{"compound": "tetragonal CuF8NiRb4", "space_group": "No. 140", "method": "r2SCAN", "net magnetization [Bohr magnetons per atom]": 0.21}
{"compound": "hexagonal MoReTe4", "space_group": "No. 187", "system": "under 3 GPa", "method": "optB86b-vdW", "net magnetization [Bohr magnetons per atom]": 0.08}
{"compound": "NbMn2Al", "space_group": "Fm-3m", "method": "PBE", "net magnetization [Bohr magnetons per atom]": 0.50}
{"compound": "rhombohedral AlO3V", "space_group": "No. 161", "method": "LDA", "net magnetization [Bohr magnetons per atom]": 0.40}
{"compound": "Na2Mn2AsSb", "space_group": "P4mm", "method": "PBE", "remark": "not the ground state", "net magnetization [Bohr magnetons per atom]": 0.79}
{"compound": "tetragonal Fe2GaPbPr", "space_group": "No. 107", "method": "LAK", "remark": "not the ground state; 4f moments left out", "net magnetization [Bohr magnetons per atom]": 0.96}
{"compound": "tetragonal CoFe2Ni2", "space_group": "No. 107", "method": "r2SCAN", "net magnetization [Bohr magnetons per atom]": 1.71}
{"compound": "rhombohedral copper chromium disulfide", "space_group": "No. 160", "system": "(0001) in-plane biaxial strain of +3%", "method": "HSE06", "net magnetization [Bohr magnetons per atom]": 0.75}